Computed values

| compound | system | method | remark | result |
|---|---|---|---|---|
| SiI3OC(CH3)(CHC(CH3)(O))_ad → acac_ad + SiI3_ad on RhSi(011) (MnP prototype, Si termination, b < a < c) | acac: acetylacetonate | harmonic transition-state theory on RPBE//rev-vdW-DF2 | only an estimate, as no saddle converged; a reactant or product has no intact minimum; further bonds break past the saddle | log₁₀ of the surface reaction probability per collision from the gas phase at 300 °C -8.4 |
| (332)[1-10] symmetric tilt grain boundary in θ-CuAl2 | - | r2SCAN | not checked against measurements | W_sep (work of separation) 2.38 J m-2 |